First-principles data

* AlGa₄InS₅Se (Cm): PBE0-1/3 (remark: doubtful: it includes the strain energy of another functional's geometry) energy of mixing ΔE_mix (reference states: In₂Ga₄SeS₅ and Al₂Ga₄SeS₅, both in space group Cm) -1.566 meV per atom